{"compound": "InGaP2", "space_group": "P3m1", "system": "2 + 2 superlattice", "method": "MACE-MPA-0+D3(BJ) (machine-learned potential)", "Voigt–Reuss–Hill shear modulus [GPa]": 32.95, "VRH Young's modulus [GPa]": 86.05, "Poisson's ratio νH in the Hill approximation": 0.306, "Vickers hardness HV from an empirical formula [GPa]": 4.975, "aggregate compressional wave velocity VP [km/s]": 5.158, "isotropic aggregate VS [km/s]": 2.728}
{"compound": "Cs2Al2BiAsH2", "space_group": "P3m1", "system": "1 + 1 superlattice", "method": "PBEsol", "Voigt–Reuss–Hill shear modulus [GPa]": 15.74, "VRH Young's modulus [GPa]": 39.92, "C11 [GPa]": 63.37, "C12 [GPa]": 23.39, "C13 [GPa]": 15.07, "C33 [GPa]": 36.70}
{"compound": "AgCu2Br4", "space_group": "P-42m", "method": "PET-MAD-S 1.6 (machine-learned potential)", "Voigt–Reuss–Hill shear modulus [GPa]": 4.70, "VRH Young's modulus [GPa]": 13.11, "C11 [GPa]": 26.42, "C12 [GPa]": 22.10, "C13 [GPa]": 18.48, "C33 [GPa]": 21.62}
{"compound": "FeReAu2Ga4", "space_group": "Pmm2", "system": "1 + 1 superlattice", "method": "PET-OMat-S (machine-learned potential)", "Voigt–Reuss–Hill shear modulus [GPa]": 33.82, "VRH Young's modulus [GPa]": 93.23, "ω_max(Γ) of the simulation cell [cm⁻¹]": 257.2, "Poisson's ratio νH in the Hill approximation": 0.378, "aggregate compressional wave velocity VP [km/s]": 3.817, "isotropic aggregate VS [km/s]": 1.690}
{"compound": "VMoWSi3C6", "space_group": "P3m1", "system": "1 + 1 superlattice", "method": "PET-MAD-S 1.6 (machine-learned potential)", "Voigt–Reuss–Hill shear modulus [GPa]": 99.52, "VRH Young's modulus [GPa]": 259.1, "C11 [GPa]": 365.6, "C12 [GPa]": 124.3, "C13 [GPa]": 132.2, "C33 [GPa]": 460.6}
{"compound": "VPdIr2Pt2", "space_group": "C2/m", "system": "1 + 1 superlattice", "method": "MACE-MPA-0 (machine-learned potential)", "Voigt–Reuss–Hill shear modulus [GPa]": 114.0, "VRH Young's modulus [GPa]": 299.5, "ω_max(Γ) of the simulation cell [cm⁻¹]": 196.7, "Poisson's ratio νH in the Hill approximation": 0.313, "aggregate compressional wave velocity VP [km/s]": 4.885, "isotropic aggregate VS [km/s]": 2.549}
{"compound": "HfAuIn", "space_group": "F-43m", "method": "PET-MAD-S 1.6 (machine-learned potential)", "Voigt–Reuss–Hill shear modulus [GPa]": 40.68, "VRH Young's modulus [GPa]": 109.4, "C11 [GPa]": 156.9, "C12 [GPa]": 98.11, "C44 [GPa]": 50.53, "Poisson's ratio νH in the Hill approximation": 0.345}
{"compound": "Mg2YLuAu4Zn4", "space_group": "P2/m", "system": "1 + 1 superlattice", "method": "SevenNet-l3i5 (machine-learned potential)", "Voigt–Reuss–Hill shear modulus [GPa]": 17.30, "VRH Young's modulus [GPa]": 48.45, "Poisson's ratio νH in the Hill approximation": 0.401, "aggregate compressional wave velocity VP [km/s]": 3.280, "isotropic aggregate VS [km/s]": 1.336, "ΘD (elastic) [K]": 167.4}
{"compound": "Zn4S2TeSe", "space_group": "I-4", "system": "1 + 1 superlattice", "method": "PET-OMat-S (machine-learned potential)", "Voigt–Reuss–Hill shear modulus [GPa]": 27.93, "VRH Young's modulus [GPa]": 72.03, "ω_max(Γ) of the simulation cell [cm⁻¹]": 282.7, "Poisson's ratio νH in the Hill approximation": 0.289, "aggregate compressional wave velocity VP [km/s]": 4.447, "isotropic aggregate VS [km/s]": 2.420}
{"compound": "rock-salt yttrium nitride", "space_group": "Fm-3m", "method": "r2SCAN", "Voigt–Reuss–Hill shear modulus [GPa]": 128.4, "VRH Young's modulus [GPa]": 307.7, "C11 [GPa]": 335.4, "C12 [GPa]": 87.21, "C44 [GPa]": 131.3, "Poisson's ratio νH in the Hill approximation": 0.198}
{"compound": "TaZn2Tl", "space_group": "P4/mmm", "method": "SevenNet-l3i5 (machine-learned potential)", "Voigt–Reuss–Hill shear modulus [GPa]": 13.96, "VRH Young's modulus [GPa]": 39.94, "C11 [GPa]": 119.1, "C12 [GPa]": 66.61, "C13 [GPa]": 95.64, "C33 [GPa]": 124.5}
{"compound": "NaCuMnTe2", "space_group": "P3m1", "method": "SevenNet-0 (machine-learned potential)", "Voigt–Reuss–Hill shear modulus [GPa]": 9.05, "VRH Young's modulus [GPa]": 24.32, "C11 [GPa]": 51.58, "C12 [GPa]": 25.76, "C13 [GPa]": 16.14, "C33 [GPa]": 29.33}
{"compound": "HgInGaS4", "space_group": "I-4", "system": "1 + 1 superlattice", "method": "PET-OMat-S (machine-learned potential)", "Voigt–Reuss–Hill shear modulus [GPa]": 17.01, "VRH Young's modulus [GPa]": 43.34, "C11 [GPa]": 44.91, "C12 [GPa]": 21.41, "C13 [GPa]": 27.20, "C33 [GPa]": 46.71}
{"compound": "TiCo2CuAlGa", "space_group": "Pmm2", "system": "1 + 1 superlattice", "method": "PET-OMat-S (machine-learned potential)", "Voigt–Reuss–Hill shear modulus [GPa]": 44.56, "VRH Young's modulus [GPa]": 120.9, "Poisson's ratio νH in the Hill approximation": 0.357, "aggregate compressional wave velocity VP [km/s]": 5.325, "isotropic aggregate VS [km/s]": 2.514, "ΘD (elastic) [K]": 360.1}
{"compound": "Cr2FeAl", "space_group": "Immm", "method": "SevenNet-0 (machine-learned potential)", "Voigt–Reuss–Hill shear modulus [GPa]": 73.89, "VRH Young's modulus [GPa]": 196.5, "Poisson's ratio νH in the Hill approximation": 0.330, "aggregate compressional wave velocity VP [km/s]": 6.624, "isotropic aggregate VS [km/s]": 3.337, "ΘD (elastic) [K]": 490.9}
{"compound": "ZnCdTaN3", "space_group": "Cm", "system": "1 + 1 superlattice", "method": "PET-OMAD-S (machine-learned potential)", "Voigt–Reuss–Hill shear modulus [GPa]": 43.48, "VRH Young's modulus [GPa]": 117.8, "ω_max(Γ) of the simulation cell [cm⁻¹]": 852.5, "Poisson's ratio νH in the Hill approximation": 0.354, "aggregate compressional wave velocity VP [km/s]": 4.884, "isotropic aggregate VS [km/s]": 2.321}
{"compound": "Ti6AgAu", "space_group": "Pm-3", "system": "1 + 1 superlattice", "method": "PET-OMAD-S (machine-learned potential)", "Voigt–Reuss–Hill shear modulus [GPa]": 66.52, "VRH Young's modulus [GPa]": 169.8, "ω_max(Γ) of the simulation cell [cm⁻¹]": 281.8, "Poisson's ratio νH in the Hill approximation": 0.276, "aggregate compressional wave velocity VP [km/s]": 5.313, "isotropic aggregate VS [km/s]": 2.954}
{"compound": "Hf4ZnSn", "space_group": "P4/mmm", "system": "1 + 1 superlattice", "method": "MACE-MPA-0 (machine-learned potential)", "Voigt–Reuss–Hill shear modulus [GPa]": 27.87, "VRH Young's modulus [GPa]": 75.82, "Poisson's ratio νH in the Hill approximation": 0.360, "aggregate compressional wave velocity VP [km/s]": 3.275, "isotropic aggregate VS [km/s]": 1.532, "ΘD (elastic) [K]": 186.3}
{"compound": "CaZnP", "space_group": "C2/m", "method": "PET-OMat-S (machine-learned potential)", "Voigt–Reuss–Hill shear modulus [GPa]": 28.42, "VRH Young's modulus [GPa]": 72.86, "Poisson's ratio νH in the Hill approximation": 0.282, "aggregate compressional wave velocity VP [km/s]": 5.164, "isotropic aggregate VS [km/s]": 2.846, "ΘD (elastic) [K]": 339.5}
{"compound": "Ir2GaSn", "space_group": "P-6m2", "method": "PET-OMat-S (machine-learned potential)", "Voigt–Reuss–Hill shear modulus [GPa]": 46.28, "VRH Young's modulus [GPa]": 126.1, "C11 [GPa]": 170.9, "C12 [GPa]": 133.3, "C13 [GPa]": 125.6, "C33 [GPa]": 292.1}
{"compound": "TaIrRhZn", "space_group": "I-4m2", "method": "PET-OMat-S (machine-learned potential)", "Voigt–Reuss–Hill shear modulus [GPa]": 86.17, "VRH Young's modulus [GPa]": 229.7, "C11 [GPa]": 297.9, "C12 [GPa]": 171.4, "C13 [GPa]": 205.2, "C33 [GPa]": 306.8}
{"compound": "Sc2InAlN4", "space_group": "Pm", "method": "PBEsol", "Voigt–Reuss–Hill shear modulus [GPa]": 51.90, "VRH Young's modulus [GPa]": 138.9, "median optical transition energy [eV]": 5.811, "Poisson's ratio νH in the Hill approximation": 0.338, "aggregate compressional wave velocity VP [km/s]": 6.893, "isotropic aggregate VS [km/s]": 3.408}
{"compound": "V4AlInC2", "space_group": "P-3m1", "system": "2 + 2 superlattice", "method": "PET-MAD-S 1.6 (machine-learned potential)", "Voigt–Reuss–Hill shear modulus [GPa]": 107.9, "VRH Young's modulus [GPa]": 260.1, "Poisson's ratio νH in the Hill approximation": 0.205, "aggregate compressional wave velocity VP [km/s]": 6.908, "isotropic aggregate VS [km/s]": 4.207, "ΘD (elastic) [K]": 594.8}
{"compound": "Li2GeSe3", "space_group": "Cc", "method": "PET-OMAD-S (machine-learned potential)", "Voigt–Reuss–Hill shear modulus [GPa]": 10.08, "VRH Young's modulus [GPa]": 27.05, "ω_max(Γ) of the simulation cell [cm⁻¹]": 381.4, "Poisson's ratio νH in the Hill approximation": 0.342, "aggregate compressional wave velocity VP [km/s]": 3.295, "isotropic aggregate VS [km/s]": 1.617}